Simulation summary

With rev-vdW-DF2, we obtain for solid Sr(C17H29)2(thf) (C17H29 has SMILES CC(C)(C)c1cc(C(C)(C)C)[c-](C(C)(C)C)c1) (molecular solid, space group: P21/c, formula units per primitive cell: 4, packing: hypothetical, from the Ba analog) (remark: this method missed its lab check on differences between like compounds; this functional's sublimation energies depend on the pseudopotentials) a static sublimation energy (no vibrations) of 171.3 kJ/mol, a sublimation enthalpy at 298 K (estimated as the static energy minus 2RT) of 166.3 kJ/mol, an energy to separate the crystal into unrelaxed molecules of 182.7 kJ/mol and an energy change of a free molecule on relaxing from its shape in the crystal of -11.4 kJ/mol.